Calculated properties

We ran Boltzmann equation in r²SCAN on delafossite YCuO2 (R-3m) and found that its coherence fraction κC/(κP + κC) at 300 K from r2SCAN BTE calculations is 0.00 %, its κL,max/κL,min at 300 K (r2SCAN, BTE) is 1.38, its lowest directional κL at 300 K (r2SCAN, phonon BTE) is 18.04 W/m-K, its mean relative phonon linewidth at 300 K (r2SCAN) is 1.8 % and its average lattice thermal conductivity at 300 K from the Boltzmann transport equation with r2SCAN is 20.30 W/m-K.
We ran Boltzmann equation in r²SCAN on 4H-gallium mononitride and found that its coherence fraction κC/(κP + κC) at 300 K from r2SCAN BTE calculations is 0.08 %, its κL,max/κL,min at 300 K (r2SCAN, BTE) is 1.13, its lowest directional κL at 300 K (r2SCAN, phonon BTE) is 162.59 W/m-K, its average phonon linewidth-to-frequency ratio at 300 K from the Boltzmann transport equation with r2SCAN is 0.16 %, its average lattice thermal conductivity at 300 K from the Boltzmann transport equation with r2SCAN is 177.04 W/m-K and its r2SCAN orientationally averaged lattice thermal conductivity κ_lat for 20 nm grains at 300 K is 18.4 W/m-K. Experiment gives GaN (phase not stated) a thermal conductivity of 230 W/(m K) (single crystal, approximate value, dislocation density below mid 10^6).
We ran Boltzmann equation in r²SCAN on SrCaO2 (P4/mmm) and found that its coherence fraction κC/(κP + κC) at 300 K from r2SCAN BTE calculations is 4.00 %, its κL,max/κL,min at 300 K (r2SCAN, BTE) is 1.12, its smallest principal value of the lattice thermal conductivity tensor at 300 K calculated with the r²SCAN functional is 6.30 W/m-K, its average phonon linewidth-to-frequency ratio at 300 K from the Boltzmann transport equation with r2SCAN is 6.40 % and its average lattice thermal conductivity at 300 K from the Boltzmann transport equation with r2SCAN is 6.80 W/m-K.
When Be2PtS3 (P-4m2, no. 115) is calculated with Boltzmann equation in r²SCAN, the coherence fraction κC/(κP + κC) at 300 K from r2SCAN BTE calculations is 0.18 %, the κL,max/κL,min at 300 K (r2SCAN, BTE) is 5.53, the lowest directional κL at 300 K (r2SCAN, phonon BTE) is 11.08 W/m-K, the average phonon linewidth-to-frequency ratio at 300 K from the Boltzmann transport equation with r2SCAN is 0.32 % and the r2SCAN direction-averaged lattice thermal conductivity κL at 300 K is 44.5 W/m-K.
We ran Boltzmann equation in r²SCAN on Ba2SrAu2Al2O5 (I4/mmm, no. 139) and found that its coherence fraction κC/(κP + κC) at 300 K from r2SCAN BTE calculations is 11.00 %, its mean relative phonon linewidth at 300 K (r2SCAN) is 4.8 % and its average lattice thermal conductivity at 300 K from the Boltzmann transport equation with r2SCAN is 2.40 W/m-K.
When KLa2Ga3Ge5As4O2 (Pm, no. 6) is calculated with Boltzmann equation in r²SCAN, the coherence fraction κC/(κP + κC) at 300 K from r2SCAN BTE calculations is 4.84 %, the lattice thermal conductivity anisotropy κ_max/κ_min at 300 K (r2SCAN) is 5, the smallest principal value of the lattice thermal conductivity tensor at 300 K calculated with the r²SCAN functional is 1.64 W/m-K, the mean relative phonon linewidth at 300 K (r2SCAN) is 1.0 % and the average lattice thermal conductivity at 300 K from the Boltzmann transport equation with r2SCAN is 5.79 W/m-K.
When GdVO4 (gadolinium orthovanadate) (I41/amd, no. 141) is calculated with Boltzmann equation in r²SCAN, the coherence fraction κC/(κP + κC) at 300 K from r2SCAN BTE calculations is 4.35 % and the average phonon linewidth-to-frequency ratio at 300 K from the Boltzmann transport equation with r2SCAN is 1.96 %.
When monoclinic calcium pyroniobate is calculated with Boltzmann equation in r²SCAN, the coherence fraction κC/(κP + κC) at 300 K from r2SCAN BTE calculations is 34.13 %, the κL,max/κL,min at 300 K (r2SCAN, BTE) is 1.89, the lowest directional κL at 300 K (r2SCAN, phonon BTE) is 1.64 W/m-K, the average phonon linewidth-to-frequency ratio at 300 K from the Boltzmann transport equation with r2SCAN is 2.92 % and the r2SCAN direction-averaged lattice thermal conductivity κL at 300 K is 2.4 W/m-K.
When SrNb2O4 (Pbcm, no. 57) is calculated with Boltzmann equation in r²SCAN, the coherence fraction κC/(κP + κC) at 300 K from r2SCAN BTE calculations is 1.51 %, the κL,max/κL,min at 300 K (r2SCAN, BTE) is 3.30, the lowest directional κL at 300 K (r2SCAN, phonon BTE) is 8.75 W/m-K, the average phonon linewidth-to-frequency ratio at 300 K from the Boltzmann transport equation with r2SCAN is 0.48 % and the r2SCAN direction-averaged lattice thermal conductivity κL at 300 K is 21.0 W/m-K.
When w-aluminium nitride is calculated with Boltzmann equation in r²SCAN, the coherence fraction κC/(κP + κC) at 300 K from r2SCAN BTE calculations is 0.03 %, the κL,max/κL,min at 300 K (r2SCAN, BTE) is 1.12, the lowest directional κL at 300 K (r2SCAN, phonon BTE) is 311.56 W/m-K, the average phonon linewidth-to-frequency ratio at 300 K from the Boltzmann transport equation with r2SCAN is 0.19 %, the average lattice thermal conductivity at 300 K from the Boltzmann transport equation with r2SCAN is 336.82 W/m-K and the r2SCAN orientationally averaged lattice thermal conductivity κ_lat for 20 nm grains at 300 K is 36.5 W/m-K. In experiments on AlN (P63mc), the thermal conductivity is 285 W/(m K) (hexagonal).
When BaCd2Sb2 (P63/mmc) is calculated with Boltzmann equation in r²SCAN, the coherence fraction κC/(κP + κC) at 300 K from r2SCAN BTE calculations is 4.57 % and the average phonon linewidth-to-frequency ratio at 300 K from the Boltzmann transport equation with r2SCAN is 2.94 %.
We ran Boltzmann equation in r²SCAN on Cs3KRe2N6 (Aem2, no. 39) and found that its coherence fraction κC/(κP + κC) at 300 K from r2SCAN BTE calculations is 17.49 %, its κL,max/κL,min at 300 K (r2SCAN, BTE) is 3.34, its lowest directional κL at 300 K (r2SCAN, phonon BTE) is 0.52 W/m-K, its average phonon linewidth-to-frequency ratio at 300 K from the Boltzmann transport equation with r2SCAN is 4.06 % and its r2SCAN direction-averaged lattice thermal conductivity κL at 300 K is 0.93 W/m-K.
We ran Boltzmann equation in r²SCAN on Mg2Pt3O8 (R-3m, no. 166) and found that its coherence fraction κC/(κP + κC) at 300 K from r2SCAN BTE calculations is 1.63 %, its κL,max/κL,min at 300 K (r2SCAN, BTE) is 2.21, its lowest directional κL at 300 K (r2SCAN, phonon BTE) is 11.73 W/m-K, its average phonon linewidth-to-frequency ratio at 300 K from the Boltzmann transport equation with r2SCAN is 1.38 % and its r2SCAN direction-averaged lattice thermal conductivity κL at 300 K is 21.2 W/m-K.
When Cu3PSe3S (Cm) is calculated with Boltzmann equation in r²SCAN, the coherence fraction κC/(κP + κC) at 300 K from r2SCAN BTE calculations is 3.86 %, the κL,max/κL,min at 300 K (r2SCAN, BTE) is 1.22, the lowest directional κL at 300 K (r2SCAN, phonon BTE) is 2.58 W/m-K, the average phonon linewidth-to-frequency ratio at 300 K from the Boltzmann transport equation with r2SCAN is 4.04 % and the average lattice thermal conductivity at 300 K from the Boltzmann transport equation with r2SCAN is 2.87 W/m-K.
We ran Boltzmann equation in r²SCAN on CdZnSb3As (P41, no. 76) and found that its coherence fraction κC/(κP + κC) at 300 K from r2SCAN BTE calculations is 2.22 %, its κL,max/κL,min at 300 K (r2SCAN, BTE) is 1.29, its lowest directional κL at 300 K (r2SCAN, phonon BTE) is 3.30 W/m-K, its average phonon linewidth-to-frequency ratio at 300 K from the Boltzmann transport equation with r2SCAN is 1.53 % and its average lattice thermal conductivity at 300 K from the Boltzmann transport equation with r2SCAN is 3.93 W/m-K.
When Ga4Al2O9 (P-3c1, no. 165) is calculated with Boltzmann equation in r²SCAN, the coherence fraction κC/(κP + κC) at 300 K from r2SCAN BTE calculations is 6.05 %, the κL,max/κL,min at 300 K (r2SCAN, BTE) is 1.27, the lowest directional κL at 300 K (r2SCAN, phonon BTE) is 11.34 W/m-K, the average phonon linewidth-to-frequency ratio at 300 K from the Boltzmann transport equation with r2SCAN is 1.55 %, the average lattice thermal conductivity at 300 K from the Boltzmann transport equation with r2SCAN is 12.38 W/m-K and the r2SCAN orientationally averaged lattice thermal conductivity κ_lat for 20 nm grains at 300 K is 4 W/m-K.